Computed values

Calculations on V6WGe in Amm2 with r²SCAN yield a main component Vzz of the EFG tensor at W of -12.9 ×10²¹ V/m², a W quadrupolar asymmetry parameter ηQ of 0.17, a main component Vzz of the EFG tensor at Ge of -2.78 ×10²¹ V/m², a Ge quadrupolar asymmetry parameter ηQ of 0.30, an unsigned quadrupole coupling constant (QCC) of Ge of 13.2 MHz and a maximum germanium nuclear quadrupole resonance (NQR) frequency of 2.18 MHz.